| formula | space group | case | theory | remark | result |
|---|---|---|---|---|---|
| one O atom on free-standing monolayer 1H-MoS2 with O in place of one S of the upper face | - | where it lands from below | r2SCAN+rVV10 | - | computed gap between the filled and empty levels at Γ (in a periodic sheet of 81 atoms) 1.69 eV |
| Li3Pb | Fm-3m, no. 225 | - | r2SCAN + Boltzmann transport with electron-phonon scattering | this method missed its lab check on Hall coefficients for a constant mean free path | ordinary weak-field Hall coefficient at 295 K (negative if electron-like) 3.42 ×10⁻¹⁰ m³/C; phonon-limited Hall mobility at 295 K 22 cm²/(V s) |
| Cl at the Σ9 symmetric tilt grain boundary with [1-10] tilt axis and (114) habit plane in fcc Cu | - | one solute per 1.08 nm² of boundary area | RPBE | the same calculation in r2SCAN missed its lab check | segregation energy from a substitutional site in bulk Cu (negative if bound) (most stable site) -0.49 eV |
| clean amorphous Al2O3 | - | surface O atom (bonded to 2 Al, and to Ti of the adsorbate; 0.1 Å above the adsorbate-free surface's top heavy atom; one of 2 alike) beside reacted TiCl4 (split into Cl3Ti (on Al and O) and Cl (on Al)), coverage = 0.90/nm2 | r2SCAN ΔSCF on r2SCAN+rVV10 geometries | its lab check passed, but had no case like this; one small patch, and a learned potential made the glass; other products may be lower | core-level O 1s binding energy (from the vacuum level of the adsorbate-free surface, calibrated to one measured line) 537.18 eV; core-level O 1s binding-energy shift (relative to the substrate's own line) 0.31 eV; initial-state part of the O 1s shift (relative to the substrate's own line) 0.77 eV; final-state (screening) part of the O 1s shift (relative to the substrate's own line) -0.46 eV |
| perovskite-type SrTiO3 | - | coherent (111) epilayer on CaRuO3 substrate, SG P-1 | DFT-PBEsol | not checked against measurements | strain energy relative to the stress-free cell 57.8 meV per formula unit; mean in-plane stress (positive if tensile) -7.8 GPa; imposed biaxial strain (positive if tensile) -2.17 % |
| gas-phase reaction [Ag(NH2)]2 → 2 Ag(NH2) | - | - | a collision-limit estimate on ωB97M-V//PBE0-D3(BJ) | not checked against measurements | log10 of an upper bound on the high-pressure rate constant in s⁻¹ (200 °C) -3.4; log10 of an upper bound on the high-pressure rate constant in s⁻¹ (300 °C) 0.3; log10 of an upper bound on the high-pressure rate constant in s⁻¹ (400 °C) 2.9 |
| interstitial H in amorphous In-Zn oxide (In:Zn = 1:2) | - | charge +1, as a hydroxyl whose O is bonded to Zn at 2.00 Å, In at 2.17 Å, In at 2.24 Å, with the next O 1.53 Å from H | DFT-r2SCAN | a learned potential made the glass; this method's wavenumbers just missed their lab check | harmonic O-H stretch wavenumber 2631 cm-1; O-H bond length 1.020 Å; Bader charge of H 0.61 e |
| a-In-Zn-O (cation ratio In:Zn = 5:1) | - | O atom (of a hydroxyl; neighbours In at 2.17 Å (which has 6 O), In at 2.17 Å (5 O), In at 2.18 Å (5 O); H at 1.048 Å; 1.05 Å from the defect) at interstitial H (charge -1; as a hydroxyl; nearest metals In at 2.7 Å, In at 2.8 Å, In at 2.8 Å, In at 2.8 Å and In at 2.9 Å) | HSE06 ΔSCF on r2SCAN geometries | a learned potential made the glass; metals trap two of the electrons, and in HSE06 such forms are almost never as stable as charge +1; includes a lasting rearrangement of the glass; without the cell's charged background, about 0.2 eV higher per unit of positive charge | core-level O 1s binding-energy shift (relative to its element's mean in the defect-free film) 0.78 eV |